First-principles data

## Nb₂Mo₃ (C2/m), (100) facet, t_film = 6.5 Å
r2SCAN+rVV10 results
remark: doubtful: it includes the strain energy of another functional's geometry
surface energy: 3.5 J/m2

## rutile MoO2 (P42/mnm), (001) surface, 6.7 Å film
rVV10 results
remark: doubtful: it includes the strain energy of another functional's geometry
surface energy: 1.7 J/m2

## W3Ge2Si4 (C2/m), (001) surface, 4.5 Å film
rSCAN results
remark: doubtful: it includes the strain energy of another functional's geometry
surface energy: 2.1 J/m2

## WTiO4 (I-4m2), (100) surface, 3.9 Å film
GGA-PBEsol results
surface energy: 0.9 J/m2